A Ga atom (bonded to 4 O; 3.86 Å from the defect) at an O vacancy holding one H (charge -1; as H on metal; the missing O was bonded to 1 In, 1 Ga and 2 Zn; nearest metals Ga at 1.2 Å, Ga at 1.7 Å, Ga at 2.8 Å, Zn at 3.0 Å and In at 3.3 Å) in a-InGaZnO<sub>4</sub> model prepared by cooling at 3 K/ps was studied in HSE06 on r2SCAN geometries (remark: such values missed their lab check; a learned potential made the glass; it may ionize in a larger cell; metals trap two of the electrons, and in HSE06 such forms are almost never as stable as charge +1; the sign means little, as η is near 1), where its C_Q (e²qQ/h) of ⁷¹Ga equals -11.2 MHz. the C adatom on Si-terminated C54-TiSi<sub>2</sub>(111) with 13.2 preadsorbed Si atoms per nm² (in-plane cell area 1.36 nm²) was studied in optB88-vdW//rev-vdW-DF2 (remark: the same calculation in rev-vdW-DF2 missed its lab check on clean surfaces; the search may have missed a lower arrangement of the layer), where its formation energy with CH<sub>4</sub>(g) and H<sub>2</sub>(g) as reference states equals 1.41 eV. an isolated pair of neutral H and Ru atoms (lowest electronic state found, spin-unrestricted) was studied in scalar-relativistic r2SCAN, where its S² expectation value at an internuclear distance of 0.6 Å equals 3.75, its S² expectation value at an internuclear distance of 0.7 Å equals 3.75, its S² expectation value at an internuclear distance of 0.8 Å equals 3.75, its S² expectation value at an internuclear distance of 0.9 Å equals 3.75, its S² expectation value at an internuclear distance of 1 Å equals 3.75 and its S² expectation value at an internuclear distance of 1.1 Å equals 3.75. Within PBEsol, wurtzite Al0.75Sc0.25N with Hf on 6.25% of the cation sites and compensating vacancies on 2.08% of the cation sites ((0001) film at +1% biaxial strain, one quasi-random Al32Sc12Hf3N48 cell) (remark: the same calculation in r2SCAN+rVV10 missed its lab check) is found to have a squared thickness-mode coupling factor k_t² of 29.6 %. gaseous AsOI2⁺ (singlet, rearranged, cation of: diiodooxoarsenic) was studied in ωB97X-D3(BJ), where its As–O interatomic distance equals 1.573 Å and its distance between the closest pair of arsenic and iodine atoms equals 2.953 Å. Within transition-state theory on rev-vdW-DF2//r2SCAN+rVV10, the reaction SiMe3(NMe2) → C5H14NSi* + H* (by C-H scission; SiMe3(NMe2) = (dimethylamino)trimethylsilane) on bare Cu(111) surface (at a gas pressure of 10 Pa, in a 0.88 nm² simulation cell) (remark: this method missed its lab check on sticking probabilities) is found to have an Arrhenius activation energy at 250 °C, relative to the adsorbed state of 0.74 eV, a log10(k/s⁻¹) from the adsorbed state at 250 °C of 6.0, a log10 k<sub>r</sub> (reverse reaction, k<sub>r</sub> in s⁻¹) at 250 °C of 9.7 and a log10 of the reaction probability per surface collision at 250 °C of -6.3. Within HSE06, interstitial H next to interstitial N in monoclinic HfO2 (P21/c) (charge +1, spin 1/2, about C1 symmetry, nucleus: O with 1 N at 1.35 Å and 3 Hf at 2.17 to 2.33 Å, 1.35 Å from the atom with the most spin) (remark: this charge is never the stable one) is found to have a site-projected net spin of p character (PAW sphere) of 0.137 electrons. the formation of [Zn(C<sub>5</sub>H<sub>7</sub>O<sub>2</sub>)(H<sub>2</sub>O)<sub>4</sub>]⁺ from [Zn(H<sub>2</sub>O)<sub>6</sub>]²⁺ and C<sub>5</sub>H<sub>7</sub>O<sub>2</sub>⁻ with release of 2 H<sub>2</sub>O in aqueous solution (ligand, in any protonation state: acetylacetonate) was studied in ωB97M-V/C-PCM//B3LYP-D4 with no outer waters (remark: the same calculation in ωB97M-V/SMD missed its lab check), where its log10 K<sub>assoc</sub> at T = 25 °C equals 18.5. Cl atom loss from gaseous Al(SiCl<sub>3</sub>)Cl<sub>2</sub> to form Al(SiCl<sub>3</sub>)Cl was studied in CCSD(T)//ωB97X-D3(BJ) (remark: not checked against measurements), where its bond dissociation energy at 0 K equals 4.96 eV. Within dielectric-dependent r2SCAN hybrid on r2SCAN geometries, B interstitial at the perfect screw dislocation in Si (Fd-3m, No. 227) (Burgers vector 1/2⟨110⟩, line along ⟨110⟩, core structure: glide set, reconstructed with a double period, one defect per 15.4 Å of line) (remark: the same calculation in r2SCAN missed its lab check) is found to have a defect–dislocation interaction energy at E<sub>F</sub> = E<sub>g</sub>/2 above the VBM, attraction counted as positive, charge -1 at the core and +1 in bulk of 2.32 eV. Within harmonic transition-state theory on r2SCAN+rVV10//rev-vdW-DF2, MoOBr<sub>3</sub>(a) → MoBr<sub>3</sub>(a) + O(a) on the Mo(111) facet (remark: the same calculation in rev-vdW-DF2 missed its lab check on barriers; only an estimate, as no saddle converged; further bonds break past the saddle) is found to have a log10 of the forward rate coefficient in s⁻¹ at 200 °C of 12.2, a log10 of the forward rate coefficient in s⁻¹ at 300 °C of 12.3, a log10 of the forward rate coefficient in s⁻¹ at 400 °C of 12.3 and a log10 of the site-normalized backward rate constant in s⁻¹ at unit coverages, 300 °C of -3.5. Within RPBE//rev-vdW-DF2, the CH(a) → C(a) + H(a) step on an Al<sub>3</sub>Ti(110) slab with Al termination is found to have an activation energy from the adsorbed reactant of 1.30 eV. Within r2SCAN + spin-orbit coupling, half-Heusler MgCuBi (F-43m) (r2SCAN structure) is found to have a ⟨v<sub>F</sub>⟩ of 7.38 ×10⁵ m/s. Within ωB97M-V/SMD//B3LYP-D4, Sn–N bond cleavage in Sn(OH)<sub>3</sub>-NHSn(OH)<sub>3</sub> (a cluster model of an oxidized tin nitride surface) by HF<sub>2</sub>⁻ in aqueous solution (3 additional explicit water molecules, 1 M etchant, pathway in which the metal first binds the incoming group) (remark: this method missed its lab check; the metal has fewer neighbors than in many solids, so may react far more easily than its film; the metal may hold too few waters; ωB97M-V's barriers on metals are below measured ones; forms with a further bridge, which can be much lower, were left out) is found to have a largest free energy barrier at 25 °C measured from the reactants or any preceding minimum of 57.2 kJ mol⁻¹ and a log10 of the per-bond transition state theory rate in s⁻¹ at 25 °C in 1 M etchant of 2.8. Within rev-vdW-DF2, the reaction CH3NHCHCH2* → CH3NHCCH2* + H* on Ru(0001) (remark: not checked against measurements) is found to have an energy change of the surface reaction, each species adsorbed on its own of -0.31 eV. Within ωB97M-V//r2SCAN+rVV10, butanethiol adsorbed on α-cristobalite SiO<sub>2</sub>(101) with 4.9 Q³ silanols per nm² (A = 1.63 nm² per cell) (remark: not checked against measurements) is found to have an E<sub>ads</sub> of the molecule (negative = bound) of -0.68 eV.